According to HSE06, the (100) facet of BaCuBSe3 (C2/m) (15.4 Å thin film) (remark: doubtful: the cells may differ in a second way, such as a distortion that only some of them made, so their differences needn't come from the stated change) has a computed band gap Eg of 1.3 eV. According to HSE06, the (010) facet of Ti6C5O (C2/m) (13.6 Å thin film) has a computed band gap Eg of 0.0 eV. According to r2SCAN+D3(BJ), Ni2CuTe4S2 (Cm) has a computed band gap Eg of 0.0 eV. According to PBEsol, a (100) film of Co2PtSi2 (about 13 Å thick (on the ordered crystal's own axes), with Ir for the outermost Co) has a computed band gap Eg of 0.0 eV. At the r2SCAN+rVV10 level, Ti2Ni2Zn3 (R-3m) shows a computed band gap Eg of 0.0 eV. According to MS0, MgAg2Cu (Fmmm) has a computed band gap Eg of 0.0 eV. At the HSE06 level, CaCoNiGe2 (I-4m2) shows a computed band gap Eg of 0.0 eV. At the HSE06 level, the (10-11) facet of Y4Pd2Ag (R-3m) (4.2 Å thin film) shows a computed band gap Eg of 0.0 eV. At the M08-HX level, Ag2HgSiS3Te (Cm) shows a computed band gap Eg of 3.6 eV. According to HSE06, the (11-20) facet of Ba5Sr2Au2 (P-3m1) (6.7 Å thin film) has a computed band gap Eg of 0.0 eV. According to r²SCAN, the (10-10) facet of Y2Ir3Ga (P6_3/mmc) (14.2 Å thin film) has a computed band gap Eg of 0.0 eV. According to HSE06, a (11-20)-oriented film of HfAgZn (t ≈ 9 Å, outermost Ag atoms replaced with Au) has a computed band gap Eg of 0.0 eV. At the HSE06 level, AgZn4 (I4/m) shows a computed band gap Eg of 0.0 eV. According to HSE12, the (10-10) facet of Sc3PtGa2Al3 (P-62m) (17.3 Å thin film) has a computed band gap Eg of 0.0 eV. At the v2-sregTM level, the (110) surface of Ti4Ta2C5 (C2/m) (13.3 Å film) shows a computed band gap Eg of 0.0 eV. At the SOGGA level, Nb4MoNi (P4/mmm) shows a computed band gap Eg of 0.0 eV.